First-principles data

Calculations on an O atom (bonded to 3 In and 1 Ga; to 2 In and 1 Ga without the defect; 2.40 Å from the defect) at interstitial H (charge -1; as a hydroxyl; nearest metals Ga at 2.4 Å, Ga at 2.4 Å, In at 3.0 Å, In at 3.0 Å and Zn at 3.3 Å) in amorphous 3:1:1 indium-gallium-zinc oxide with HSE06 on r2SCAN geometries (remark: such values missed their lab check; a learned potential made the glass; metals trap two of the electrons, and in HSE06 such forms are almost never as stable as charge +1; includes a lasting rearrangement of the glass) yield a C_Q(¹⁷O) of 2.96 MHz.
Calculations on an O atom (bonded to 5 In; to 4 In without the defect; 3.02 Å from the defect) at an O vacancy holding one H (charge -1; as H on metal; the missing O was bonded to 3 In and 1 Ga; nearest metals Ga at 1.7 Å, In at 1.9 Å, In at 2.4 Å, In at 2.5 Å and In at 3.6 Å) in amorphous InGaO_x (In/Ga = 3/1) with LAK on r2SCAN geometries (remark: such values missed their lab check; a learned potential made the glass; it may ionize in a larger cell; metals trap two of the electrons, and in HSE06 such forms are almost never as stable as charge +1) yield a C_Q(¹⁷O) of 2.14 MHz.
With LAK on r2SCAN geometries, we obtain for an O atom (bonded to 2 Ga and 1 Zn; 3.38 Å from the defect) at interstitial H (charge -1; as a hydroxyl; nearest metals Zn at 2.3 Å, Ga at 2.4 Å, Ga at 2.5 Å, Ga at 2.7 Å and Ga at 2.8 Å) in amorphous Ga-Zn oxide (Ga:Zn = 2:1) (remark: such values missed their lab check; a learned potential made the glass; metals trap two of the electrons; includes a lasting rearrangement of the glass) a C_Q(¹⁷O) of 4.76 MHz.
Calculations on an O atom (bonded to 3 Zn; to 4 Zn without the defect; 1.63 Å from the defect) at interstitial H (charge +1; as a hydroxyl; nearest metals Zn at 2.3 Å, Zn at 2.4 Å, Zn at 2.8 Å, Zn at 2.8 Å and Zn at 2.8 Å) in amorphous InZnO_x (In/Zn = 1/5) with r2SCAN (remark: such values missed their lab check; a learned potential made the glass) yield a C_Q(¹⁷O) of 3.63 MHz and a ηQ of 0.69.
Calculations on an O atom (of a hydroxyl; neighbours Zn at 2.12 Å (which has 4 O), In at 2.17 Å (6 O), In at 2.30 Å (6 O); H at 0.979 Å; 0.98 Å from the defect) at interstitial H (charge -1; as a hydroxyl; nearest metals Zn at 2.5 Å, In at 2.5 Å, Zn at 2.5 Å, In at 2.9 Å and Zn at 3.1 Å) in amorphous InZnO_x (In/Zn = 2/1) with r2SCAN (remark: such values missed their lab check; a learned potential made the glass; it may ionize in a larger cell; metals trap two of the electrons, and in HSE06 such forms are almost never as stable as charge +1) yield a C_Q(¹⁷O) of -5.29 MHz and a ηQ of 0.70.
Calculations on an O atom (bonded to 2 In and 2 Zn at 1.97 to 2.22 Å) in amorphous In-Zn oxide (In:Zn = 5:1) (defect-free, quenched sample 4) with LAK on r2SCAN geometries (remark: such values missed their lab check; a learned potential made the glass) yield a C_Q(¹⁷O) of 2.93 MHz.
Calculations on an O atom (bonded to 3 In; 3.96 Å from the defect) at an O vacancy (charge 0; the missing O was bonded to 1 In and 2 Ga; nearest metals Ga at 1.7 Å, Ga at 2.0 Å, In at 2.4 Å, In at 2.9 Å and Ga at 3.7 Å) in amorphous InGaO_x (In/Ga = 2/1) with r2SCAN (remark: such values missed their lab check; a learned potential made the glass; it may ionize in a larger cell) yield a C_Q(¹⁷O) of 3.85 MHz and a ηQ of 0.56.
With r2SCAN with semicore states, we obtain for an O atom (bonded to 3 In and 1 Zn at 2.02 to 2.39 Å) in amorphous In-Ga-Zn oxide (In:Ga:Zn = 4:1:1) (defect-free, quenched sample 6) (remark: such values missed their lab check; a learned potential made the glass) a C_Q(¹⁷O) of -3.27 MHz.
With r2SCAN, we obtain for an O atom (bonded to 1 In and 3 Zn; 3.50 Å from the defect) at an O vacancy (charge +2; the missing O was bonded to 2 Ga and 2 Zn; nearest metals Ga at 1.9 Å, Zn at 2.4 Å, Ga at 2.4 Å, Zn at 2.5 Å and Zn at 3.6 Å) in amorphous 2:1:3 indium-gallium-zinc oxide (remark: such values missed their lab check; a learned potential made the glass; includes a lasting rearrangement of the glass) a C_Q(¹⁷O) of 1.28 MHz and a ηQ of 0.55.
With r2SCAN, we obtain for an O atom (bonded to 2 Ga and 1 Zn; 2.86 Å from the defect) at an O vacancy holding one H (charge -1; as H on metal; the missing O was bonded to 2 Ga and 1 Zn; nearest metals Ga at 1.2 Å, Ga at 1.7 Å, Zn at 2.7 Å, Ga at 3.5 Å and Zn at 3.6 Å) in amorphous GaZnO_x (Ga/Zn = 1/1) (remark: such values missed their lab check; a learned potential made the glass; metals trap two of the electrons) a C_Q(¹⁷O) of -4.19 MHz and a ηQ of 0.44.
Calculations on an O atom (bonded to 1 Ga and 2 Zn; 3.01 Å from the defect) (the lower in coupling of 2 such) at an O vacancy holding one H (charge -1; as H on metal; the missing O was bonded to 1 Ga and 2 Zn; nearest metals Ga at 1.8 Å, Zn at 1.9 Å, Zn at 2.5 Å, Ga at 2.9 Å and Zn at 3.4 Å) in amorphous In-Ga-Zn oxide (In:Ga:Zn = 1:3:6) with HSE06 on r2SCAN geometries (remark: such values missed their lab check; a learned potential made the glass; it may ionize in a larger cell; metals trap two of the electrons, and in HSE06 such forms are almost never as stable as charge +1) yield a C_Q(¹⁷O) of -4.03 MHz.
Calculations on an O atom (neighbours Ga at 1.86 Å (which has 5 O), Zn at 1.96 Å (4 O), Zn at 2.00 Å (3 O); 3.05 Å from the defect) at interstitial H (charge -1; as H on metal; nearest metals Zn at 1.7 Å, Zn at 1.8 Å, Zn at 2.7 Å, Zn at 3.0 Å and Zn at 3.3 Å) in amorphous GaZnO_x (Ga/Zn = 1/2) with HSE06 on r2SCAN geometries (remark: such values missed their lab check; a learned potential made the glass; usually not the lowest form at this charge; includes a lasting rearrangement of the glass) yield a C_Q(¹⁷O) of -4.34 MHz and a ηQ of 0.86.
Calculations on an O atom (bonded to 2 In and 1 Ga; 3.36 Å from the defect) at an O vacancy (charge 0; the missing O was bonded to 3 In and 1 Zn; nearest metals Zn at 1.7 Å, In at 2.0 Å, In at 2.2 Å, In at 2.8 Å and Zn at 3.0 Å) in amorphous 5:1:3 indium-gallium-zinc oxide with r2SCAN (remark: such values missed their lab check; a learned potential made the glass; it may ionize in a larger cell) yield a C_Q(¹⁷O) of 6.01 MHz and a ηQ of 0.37.
Calculations on an O atom (of a hydroxyl; neighbours In at 2.16 Å (which has 6 O), In at 2.30 Å (5 O), In at 2.37 Å (6 O); H at 0.979 Å; 0.98 Å from the defect) at interstitial H (charge +1; as a hydroxyl; nearest metals In at 2.5 Å, In at 2.5 Å, In at 2.6 Å, In at 3.1 Å and Ga at 3.3 Å) in amorphous 3:2:1 indium-gallium-zinc oxide with LAK on r2SCAN geometries (remark: such values missed their lab check; a learned potential made the glass) yield a C_Q(¹⁷O) of -5.49 MHz and a ηQ of 0.28.
Calculations on an O atom (bonded to 1 In and 2 Ga; 3.90 Å from the defect) at an O vacancy (charge 0; the missing O was bonded to 2 In and 2 Ga; nearest metals In at 1.9 Å, Ga at 1.9 Å, Ga at 2.4 Å, In at 2.4 Å and In at 3.6 Å) in amorphous In-Ga-Zn oxide (In:Ga:Zn = 2:3:1) with r2SCAN (remark: such values missed their lab check; a learned potential made the glass) yield a C_Q(¹⁷O) of 5.75 MHz and a ηQ of 0.68.
With HSE06 on r2SCAN geometries, we obtain for an O atom (bonded to 1 In and 2 Ga; 3.15 Å from the defect) at interstitial H (charge -1; as a hydroxyl; nearest metals Ga at 2.4 Å, In at 2.7 Å, Ga at 2.8 Å, Ga at 3.1 Å and Ga at 3.2 Å) in amorphous InGaO_x (In/Ga = 1/2) (remark: such values missed their lab check; a learned potential made the glass; metals trap two of the electrons, and in HSE06 such forms are almost never as stable as charge +1; includes a lasting rearrangement of the glass) a C_Q(¹⁷O) of 5.01 MHz.
Calculations on an O atom (bonded to 2 Ga and 1 Zn; 3.43 Å from the defect) at an O vacancy (charge +2; the missing O was bonded to 1 In and 2 Ga; nearest metals Ga at 2.0 Å, In at 2.6 Å, Zn at 2.8 Å, Ga at 2.8 Å and Ga at 3.2 Å) in low-density a-InGaZnO4 (ρ = 5.24 g/cm³) with HSE06 on r2SCAN geometries (remark: such values missed their lab check; a learned potential made the glass; includes a lasting rearrangement of the glass) yield a C_Q(¹⁷O) of 5.08 MHz.
Calculations on an O atom (bonded to 4 Ga; 3.25 Å from the defect) at an O vacancy holding one H (charge -1; as H on metal; the missing O was bonded to 3 Ga; nearest metals Ga at 2.0 Å, Ga at 2.0 Å, Ga at 2.6 Å, Ga at 2.7 Å and Ga at 3.0 Å) in amorphous Ga2O3 with r2SCAN (remark: such values missed their lab check; a learned potential made the glass; metals trap two of the electrons) yield a C_Q(¹⁷O) of 2.43 MHz and a ηQ of 0.88.
With LAK on r2SCAN geometries, we obtain for an O atom (bonded to 2 Ga and 1 Zn; to 3 Ga without the defect; 3.12 Å from the defect) at an O vacancy (charge +2; the missing O was bonded to 2 Ga and 1 Zn; nearest metals Zn at 2.2 Å, Ga at 2.4 Å, Ga at 2.9 Å, Zn at 3.3 Å and Ga at 3.3 Å) in amorphous GaZnO_x (Ga/Zn = 5/1) (remark: such values missed their lab check; a learned potential made the glass; includes a lasting rearrangement of the glass) a C_Q(¹⁷O) of 5.56 MHz.
Calculations on an O atom (bonded to 1 In and 3 Zn; 3.28 Å from the defect) at an O vacancy (charge +2; the missing O was bonded to 1 In, 1 Ga and 2 Zn; nearest metals Zn at 1.9 Å, Zn at 2.2 Å, Ga at 2.4 Å, In at 2.6 Å and Zn at 3.1 Å) in amorphous 5:1:6 indium-gallium-zinc oxide with r2SCAN (remark: such values missed their lab check; a learned potential made the glass) yield a C_Q(¹⁷O) of -2.28 MHz and a ηQ of 0.81.
Calculations on an O atom (bonded to 2 In and 1 Ga at 1.82 to 2.48 Å) in amorphous In-Ga-Zn oxide (In:Ga:Zn = 1:4:1) (defect-free, quenched sample 7) with r2SCAN with semicore states (remark: such values missed their lab check; a learned potential made the glass; the sign means little, as η is near 1) yield a C_Q(¹⁷O) of 4.74 MHz.
Calculations on an O atom (bonded to 4 In; 2.78 Å from the defect) at two interstitial H from a split H2 (charge 0; as one H on metal and a hydroxyl; the metals nearest to either H are In at 1.9 Å, In at 2.0 Å, In at 2.5 Å, In at 2.6 Å and In at 2.7 Å) in amorphous In-Ga-Zn oxide (In:Ga:Zn = 10:1:1) with HSE06 on r2SCAN geometries (remark: such values missed their lab check; a learned potential made the glass) yield a C_Q(¹⁷O) of 2.12 MHz.
Calculations on an O atom (bonded to 1 In and 2 Ga; 2.84 Å from the defect) at an O vacancy holding two H (charge 0; as two H on metals; the missing O was bonded to 3 Ga; nearest metals Ga at 1.9 Å, Ga at 2.0 Å, Ga at 2.1 Å, Ga at 3.7 Å and Ga at 3.9 Å) in amorphous InGaO_x (In/Ga = 1/5) with r2SCAN (remark: such values missed their lab check; a learned potential made the glass) yield a C_Q(¹⁷O) of 5.48 MHz and a ηQ of 0.68.
With r2SCAN with semicore states, we obtain for an O atom (bonded to 2 In and 2 Zn at 1.90 to 2.34 Å) in amorphous 1:1:2 indium-gallium-zinc oxide (defect-free, quenched sample 7) (remark: such values missed their lab check; a learned potential made the glass) a C_Q(¹⁷O) of 2.54 MHz.